formula	space group	system	functional	remark	change in work function (Φ − Φ_clean) [eV]
ruthenium	P6₃/mmc	foreign Si atom on the (0001) crystal face, (011̄9) vicinal, no reconstruction, average terrace width 10.5 Å, alternating A/B steps, first-layer Si_Ru at the base of step B (close-packed, triangular microfacet), 1 Si/8.1 Å of step	GGA-PBEsol	converged only to about 0.04 eV	-0.01
Cu	Fm-3m	solute Mo on the (100) surface, unreconstructed, with the step along [011], on the vicinal (9 -1 1) surface with terraces 11.4 Å wide, one Mo per 7.6 Å of step, with Mo in place of a step-edge Cu atom	GGA-PBEsol	converged only to about 0.04 eV	-0.05